DFT-PBEsol predicts that Pd1 Pt1 Te2 [Pmmm, orthorhombic] (uniaxial [001] strain of +3%) has a mean transverse normal strain of -1.896 %.

DFT-PBE predicts that ordered GaP0.6As0.4 [R3m, rhombohedral] has a formation energy of -0.38 eV per atom.

DFT-PBEsol gives Al1 Bi1 O6 Sc2 [R3, rhombohedral] (under biaxial strain of +1% in the (0001) plane) a lattice parameter a of 5.438 Å, a c lattice constant of 13.59 Å, a density of 6.038 g/cm3, a mean distance to the closest neighbouring atom of 2.018 Å, a smallest first-neighbour distance of bismuth of 2.321 Å and a longest Bi bond length in the first coordination shell of 2.470 Å.

SevenNet-0 (machine-learned potential) predicts that Al1 As6 Ga5 [Cm, monoclinic] (+1.6% strain along the [001] axis, no transverse cell relaxation) has a strain energy of 1.858 meV/atom and a σ_uniaxial (tensile > 0) of 1.546 GPa.

DFT-r2SCAN predicts that O5 Ta1 V1 [Pnma, orthorhombic] (under biaxial strain of -1.2% in the (001) plane) (remark: doubtful) has a harmonic average of the effective mass of holes over crystal directions of 1.936 m0.

DFT-PBE predicts that InGa2P2Sb [P3m1] has a mean atomic volume of 25.8 Å³ per atom.

PBE+D3(BJ) predicts that Ag4 C1 Ge1 S6 [Cm, monoclinic] (remark: doubtful: it includes the strain energy of another functional's geometry) has a formation energy of -0.02 eV per atom.

PET-OMat-S (machine-learned potential) gives Ni2 Pt1 Ru1 Si4 [Pm, monoclinic] a mean atomic volume of 13.3 Å³ per atom.

MACE-MPA-0 (machine-learned potential) predicts that Al2 Cu5 Ni1 [R-3m, rhombohedral] (under biaxial strain of -3% in the (11-20) plane) has a mean atomic volume of 11.8 Å³ per atom.

PET-OMat-S (machine-learned potential) predicts that C1 N1 Ta1 V1 [P4/mmm, tetragonal] has an elastic stiffness c44 of 133.8 GPa, a Poisson's ratio νH in the Hill approximation of 0.250, a vL (polycrystal) of 6.952 km/s, a transverse acoustic velocity vT in polycrystalline form of 4.013 km/s and a Debye temperature from elastic wave velocities of 612.3 K.

TPSS gives Ga1 In1 O3 [R-3, rhombohedral] (remark: doubtful: it includes the strain energy of another functional's geometry) a formation energy of -1.75 eV per atom.

DFT-PBE gives Fe2 Ni3 Pt3 [P-4m2, tetragonal] (-3% biaxial strain parallel to (001), zero out-of-plane strain) a near-Fermi-level density of states (DOS, window half-width ≈ 0.2 eV) of 0.796 states/eV per atom, a spin polarization near the Fermi level of -55.16 % and a maximum local spin moment of 3.046 Bohr magnetons.